| Compound | Space group | Case | Method | Result |
|---|---|---|---|---|
| YWB4 | Pbam | (010) slab, d_slab = 17.4 Å | GGA-PBEsol | surface energy 2.8 J/m² |
| trigonal GST147 | - | Nb-for-Sb substitution (site 2 of 2), substituted fraction x = 1/16 | HSE | net spin moment of the cell 2 μB; largest spin moment on one atom 1.540 μB |